Computed values

| compound | symmetry | system | method | remark | result | observed |
|---|---|---|---|---|---|---|
| D024 Ni₃Ti (0001) | - | 10.3-Å-thick slab | PBEsol | - | work function 5.16 eV | - |
| monoclinic SiGe (001) | C2/m, monoclinic | H-passivated thin film, t = 6.7 Å | PBEsol | - | computed band gap 1.40 eV | Si0.5Ge0.5 (alloy, amorphous): optical gap = 1.45 eV (film, hydrogenated a-Si,Ge:H, about 50 at.% Ge, glow discharge, Tauc plot) |
| MoSeTe | Pm | sheet, 1 layer | PET-OMAD-S+D3(BJ) (machine-learned potential) | - | energy of formation -0.28 eV per atom | - |
| orthorhombic Ti₂GeSi₃ (110) | C222₁, orthorhombic | 6.0-Å-thick slab | PET-MAD-S 1.6 (machine-learned potential) | - | surface energy 1.68 J/m² | - |
| ZrSi2 | Cmcm | (001) surface, 7.3 Å film | PBE+rVV10L | doubtful: it includes the strain energy of another functional's geometry | surface energy 1.76 J/m² | - |
| CuCrAsBr | R3m | (11-20) surface, 5.6 Å film | PBE | - | ionization potential 3.96 eV | - |
| HfZrS4 | - | sheet | PBEsol | - | ionization potential 6.33 eV | - |
| rhombohedral FeNi (101̄0) | R3̄m, rhombohedral | 3.6-Å-thick slab | LDA | - | density of states within about 0.2 eV of the Fermi level 1.214 states/eV per atom; spin polarisation near the Fermi level -70.16 %; largest spin moment on one atom 2.954 μB | - |